Computed values

When Cu at the Ga position in monoclinic gallium oxide (charge 0, spin 1, on the Ga site with 6 O at a mean 2.00 Å, about Cs symmetry, nucleus: Cu with 6 O at 1.94 to 2.05 Å, part of the defect and with the most spin) is calculated with hybrid DFT (HSE06) (remark: transition-metal guests' couplings missed their lab check; much of the isotropic part may be the PAW potential's error; the orbital term is left out, and may be large), the ⁶³Cu isotropic hyperfine constant is -294 MHz.